DFT results

cubic boron arsenide, P interstitial, q = +1; DFT-HSE06 (remark: from a small supercell, whose images affect the defect strongly); on-site force constant of P (softest direction) 12.0 eV/Å²; on-site force constant of P (intermediate direction) 20.6 eV/Å²; on-site force constant of P (stiffest direction) 29.2 eV/Å²